Simulation summary

Compound, Symmetry, System, Method, Result, experiment
trigonal NbSe₂Te₂Zr, P3m1, -, HSE, N(E) within ~0.2 eV of E_F 0.463 states/eV per atom, -
rhombohedral ordered AlAs₀.₃₇₅Sb₀.₆₂₅, R3m, -, GGA-PBEsol, harmonic average of the effective mass of holes over crystal directions 0.214 m₀, -
trigonal STe₃TiV, P3m1, -, rVV10, average volume per atom 25.3 Å³/atom, -
AgGaP2Se6, P-31c, -1% biaxial strain in the (0001) plane, r2SCANh, theoretical lowest direct bandgap 1.611 eV, "unstrained AgGaP2Se6 (α, orthorhombic, Pbca): band gap = 2.6 eV"